DFT results

At the r2SCAN+SOC level, orthorhombic Au<sub>2</sub>GaSn<sub>2</sub> [Cmc2<sub>1</sub>] shows a D(E) averaged from about 0.2 eV below to about 0.2 eV above E<sub>F</sub> of 0.247 states/eV per atom.
At the r2SCAN level, tetragonal Mg<sub>2</sub>LaSnGe(100) surface [I4mm] (6.6 Å thick) shows a specific surface energy of 1.07 J/m2.
At the PBEsol level, tetragonal MgAl<sub>2</sub>GeN<sub>4</sub>(100) surface [I-42m] (9.0 Å thick) shows an ionisation energy of 6.03 eV.
At the PBEsol level, the (11-20) surface of Zr3NbAl2C2 [P3m1] (6.5 Å film) shows a specific surface energy of 2.26 J/m2.
At the LDA level, cubic CsVCl<sub>6</sub>(110) surface [F-43m] (14.2 Å thick) shows a conduction band minimum below the vacuum level of 6.29 eV.
At the HSE06 level, a neutral tellurium-site vacancy (V<sub>Te</sub>) (site 1 of 4) in triclinic Pb<sub>7</sub>Se<sub>3</sub>Te<sub>4</sub> [P1] (42 atoms per supercell) shows a calculated max. energy gap near E<sub>F</sub> of 0.483 eV and a calculated HOMO-LUMO energy gap ΔE<sub>HL</sub> of 0.451 eV.
At the HSE12s level, tetragonal MgSc<sub>4</sub>Al<sub>5</sub>(110) surface [P4/mmm] (4.5 Å thick) shows a D(E) averaged from about 0.2 eV below to about 0.2 eV above E<sub>F</sub> of 0.616 states/eV per atom.
At the rMS-RPBEl level, Ta substituting for Ti (6-fold site) in Ti2W2AlC3 [P63mc] (6.25% Ta) shows a D(E) averaged from about 0.4 eV below to about 0.4 eV above E<sub>F</sub> of 0.296 states/eV per atom.
At the r2SCAN+rVV10 level, trigonal NiSiP<sub>2</sub>(11-20) surface [P3m1] (5.2 Å thick) shows a specific surface energy of 1.20 J/m2.
At the PET-OMat-S (machine-learned potential) level, Mn2NiPtS4O16 [C2/m] shows a highest Γ-point phonon frequency of the simulation cell of 1167 cm-1.
At the r2SCAN+rVV10 level, rhombohedral Cs<sub>5</sub>CuSb<sub>2</sub>(11-20) surface [R-3m] (9.5 Å thick) shows a calculated E<sub>g</sub> of 0.33 eV.
At the LDA level, Hf2TaSe4Te2 [C2/m] shows a D(E) averaged from about 0.2 eV below to about 0.2 eV above E<sub>F</sub> of 0.401 states/eV per atom.